DFT results

Formula	Space group	Theory	Result
CGdRu2Si	#63	r²SCAN	imaginary part of the interband dielectric function at 0.5 eV 64; imaginary part of the interband dielectric function at 0.75 eV 35; imaginary part of the interband dielectric function at 1 eV 26; imaginary part of the interband dielectric function at 1.25 eV 23; imaginary part of the interband dielectric function at 1.5 eV 20; imaginary part of the interband dielectric function at 2 eV 19
C2Hf4InSe	#187	r²SCAN	imaginary part of the interband dielectric function at 0.5 eV 41; imaginary part of the interband dielectric function at 0.75 eV 32; imaginary part of the interband dielectric function at 1 eV 31; imaginary part of the interband dielectric function at 1.25 eV 28; imaginary part of the interband dielectric function at 1.5 eV 19; imaginary part of the interband dielectric function at 2 eV 16
GeNi7P2	#139	r²SCAN	imaginary part of the interband dielectric function at 0.5 eV 55; imaginary part of the interband dielectric function at 0.75 eV 48; imaginary part of the interband dielectric function at 1 eV 41; imaginary part of the interband dielectric function at 1.25 eV 36; imaginary part of the interband dielectric function at 1.5 eV 28; imaginary part of the interband dielectric function at 2 eV 17
AuBa5Rh2	#140	r²SCAN	imaginary part of the interband dielectric function at 3 eV 8.8; imaginary part of the interband dielectric function at 5 eV 4.0